Compound  System  Functional  Remark  Result
In-Ga-Zn oxide (amorphous, 2:2:1 metal atomic ratio)  O atom (bonded to 2 In and 1 Ga at 1.83 to 2.17 Å), defect-free quenched configuration #6  LAK on r2SCAN geometries  such values missed their lab check; a learned potential made the glass  quadrupole coupling C_Q of ¹⁷O 4.54 MHz
InGaZnO₄ in a low-density amorphous state at 5.53 g/cm³  O atom (bonded to 2 In and 1 Ga; 3.13 Å from the defect) at an O vacancy holding two H (charge +2; as one H on metal and a hydroxyl; the missing O was bonded to 2 In and 2 Zn; nearest metals In at 1.9 Å, In at 2.1 Å, Zn at 2.4 Å, Zn at 3.1 Å and Ga at 3.6 Å)  r2SCAN meta-GGA  such values missed their lab check; a learned potential made the glass  quadrupole coupling C_Q of ¹⁷O 5.32 MHz; field-gradient asymmetry η 0.40
indium zinc oxide (amorphous, 1 In per 3 Zn)  O atom (bonded to 3 In and 1 Zn; 3.04 Å from the defect) at an O vacancy holding one H (charge +1; as H on metal; the missing O was bonded to 1 In and 3 Zn; nearest metals Zn at 1.9 Å, Zn at 2.0 Å, In at 2.3 Å, Zn at 2.4 Å and Zn at 3.1 Å)  r2SCAN meta-GGA  such values missed their lab check; a learned potential made the glass  quadrupole coupling C_Q of ¹⁷O -2.21 MHz; field-gradient asymmetry η 0.67
indium gallium oxide (amorphous, 3 In per 1 Ga)  O atom (bonded to 3 In and 1 Ga at 1.87 to 2.21 Å), defect-free quenched configuration #4  r2SCAN with semicore states  such values missed their lab check; a learned potential made the glass; the sign means little, as η is near 1  quadrupole coupling C_Q of ¹⁷O -2.68 MHz
In-Ga-Zn oxide (amorphous, 4:2:3 metal atomic ratio)  O atom (bonded to 1 In, 1 Ga and 1 Zn at 1.83 to 2.12 Å), defect-free quenched configuration #3  r2SCAN with semicore states  such values missed their lab check; a learned potential made the glass  quadrupole coupling C_Q of ¹⁷O 4.50 MHz
amorphous In-Ga-Zn oxide (In:Ga:Zn = 5:1:6)  O atom (bonded to 1 In and 3 Zn at 1.92 to 2.12 Å), defect-free, quenched sample 3  LAK on r2SCAN geometries  such values missed their lab check; a learned potential made the glass  quadrupole coupling C_Q of ¹⁷O -2.42 MHz
In-Ga-Zn oxide (amorphous, 3:1:2 metal atomic ratio)  O atom (bonded to 3 In and 1 Zn at 1.99 to 2.31 Å), defect-free quenched configuration #1  r2SCAN meta-GGA  such values missed their lab check; a learned potential made the glass  quadrupole coupling C_Q of ¹⁷O -1.43 MHz; field-gradient asymmetry η 0.73
In-Ga-Zn oxide (amorphous, 1:3:6 metal atomic ratio)  O atom (bonded to 1 Ga and 3 Zn at 1.90 to 2.09 Å), defect-free quenched configuration #3  r2SCAN meta-GGA  such values missed their lab check; a learned potential made the glass  quadrupole coupling C_Q of ¹⁷O 3.14 MHz; field-gradient asymmetry η 0.38
amorphous In-Ga oxide (In:Ga = 1:2)  O atom (bonded to 3 In and 1 Ga; 3.39 Å from the defect) at an O vacancy holding one H (charge +1; as H on metal; the missing O was bonded to 2 In and 1 Ga; nearest metals Ga at 1.9 Å, In at 2.2 Å, In at 2.4 Å, Ga at 3.0 Å and Ga at 3.4 Å)  r2SCAN meta-GGA  such values missed their lab check; a learned potential made the glass; the sign means little, as η is near 1  quadrupole coupling C_Q of ¹⁷O -2.41 MHz; field-gradient asymmetry η 0.94
In-Ga-Zn oxide (amorphous, 3:1:1 metal atomic ratio)  O atom (bonded to 2 In and 1 Ga; 3.77 Å from the defect) at an O vacancy (charge 0; the missing O was bonded to 3 In; nearest metals In at 1.9 Å, In at 1.9 Å, In at 2.0 Å, Ga at 3.5 Å and In at 3.8 Å)  HSE06 on r2SCAN geometries  such values missed their lab check; a learned potential made the glass  quadrupole coupling C_Q of ¹⁷O 5.57 MHz
amorphous In₂O₃ (a-In₂O₃)  O atom (bonded to 4 In at 2.10 to 2.32 Å) (the higher in coupling of 2 such), defect-free quenched configuration #3  HSE06 on r2SCAN geometries  such values missed their lab check; a learned potential made the glass  quadrupole coupling C_Q of ¹⁷O 2.12 MHz
indium zinc oxide (amorphous, 1 In per 1 Zn)  O atom (bonded to 4 In at 2.16 to 2.48 Å), defect-free quenched configuration #2  HSE06 on r2SCAN geometries  such values missed their lab check; a learned potential made the glass  quadrupole coupling C_Q of ¹⁷O 3.17 MHz